Calculations on a Cu-for-Mg substitution (next to 2 As and 3 Br) in Mg₄AsBr₃Cl₂ in P6̄2m (25% Cu) with HSE yield a theoretical HOMO-LUMO gap of 0.000 eV. With GGA-PBEsol, we obtain for a (001) film of rubidium bromide (about 10 Å thick, with Ag for the outermost Rb) a theoretical smallest direct gap of 1.488 eV. Calculations on Li₃Al₂GaO₆ in C2/m with GW (G₀W₀@PBE) yield a theoretical VBM–CBM gap of 7.8 eV. With GGA-PBEsol, we obtain for InScZnO₄ in R3m a lowest optical phonon frequency at Γ (imaginary shown as negative) of 79.98 1/cm. Calculations on Ti₂Ag(001) surface in I4/mmm (5.9 Å film) with GGA-PBE yield a DOS within ~0.2 eV of E_F of 2.322 states/eV per atom. With GGA-PBE, we obtain for a Ba-for-Y substitution in LaYAl₂O₆ in R32 (1 in 4) an energy of substitution of 4.2 eV. Calculations on a Mn-for-Ti substitution in TiTaC₂ in P4/mmm (1 in 8) with r²SCAN yield a DOS within ~0.4 eV of E_F of 0.314 states/eV per atom, a degree of spin polarisation around E_F of 10.80 %, a total spin moment m_s of the cell of 3.096 μB and a largest on-site spin moment of 3.195 μB. With r²SCAN, we obtain for the (11-20) surface of InAlAsP in P3m1 (4.1 Å film) an E_vac − E_CBM of 3.6 eV.